First-principles data

## Ge–F bond cleavage in Ge(OH)<sub>3</sub>-F by OH⁻ in aqueous solution, 3 added explicit waters, c(etchant) = 1 mol/L, along the associative path
LC-ωPBE-D3(BJ)/SMD//B3LYP-D4 results
remark: this method missed its lab check
relative Gibbs energy of the pre-reactive complex (25 °C, separated reactants as zero): -13.4 kJ mol⁻¹
first transition-state Gibbs energy referenced to infinitely separated reactants (germanium–oxygen bond formation and 2 hydrogen transfers, 25 °C): 13.2 kJ mol⁻¹
ΔG of the adduct intermediate with respect to the separate reactants at 25 °C: -44.9 kJ mol⁻¹
G(TS2) − G(separated reactants) for the Ge–F bond-breaking step at 25 °C: -24.9 kJ mol⁻¹
product-complex free energy at 25 °C, referenced to the free reactants: -43.6 kJ mol⁻¹